Calculated properties

[SevenNet-l3i5 (machine-learned potential)] TiNi2B2 (I4/mmm): arithmetic mean of the Voigt and Reuss shear moduli = 94.62 GPa, E_Hill = 246.3 GPa, stiffness matrix element C11 = 319.3 GPa, stiffness matrix element C12 = 164.5 GPa, stiffness matrix element C13 = 150.5 GPa, stiffness matrix element C33 = 294.2 GPa
[r2SCAN meta-GGA] Ga2AlNAs2 (Cm): lattice parameter a = 6.519 Å, lattice parameter b = 3.748 Å, c-axis length = 9.262 Å, density = 4.848 g cm⁻³, average nearest-neighbour interatomic distance = 2.202 Å, average distance d_avg from Al to the 4 nearest atoms = 2.383 Å
[rSCAN] ZrGeO4 (Cmmm) (remark: doubtful: it includes the strain energy of another functional's geometry): E_f = -2.69 eV atom⁻¹
[BLYP+D3(BJ)] cubic perovskite CsYbCl3 (Pm-3m), +2.4% uniaxial strain along [110] (remark: doubtful): ε(0) = 9.9
[DFT (PBEsol)] chalcopyrite ZnSiAs2 (I-42d), at 2 GPa: average volume per atom = 20.8 Å³/atom
[BEEF-vdW] TiCu3 (P4/mmm): average volume per atom = 13.4 Å³/atom
[r2SCAN meta-GGA] TiGe (P21/m): lattice parameter a = 3.619 Å, lattice parameter b = 3.691 Å, c-axis length = 5.114 Å, density = 6.263 g cm⁻³, average nearest-neighbour interatomic distance = 2.560 Å, average distance d_avg from Ge to the 9 nearest atoms = 2.658 Å [expt.: TiGe (orthorhombic, Pmm2): density 5.86 g/cm³]
[HSE06 hybrid DFT] Ca2PdZn2 (Immm): DOS near E_F (about ±0.2 eV) = 0.476 states/eV per atom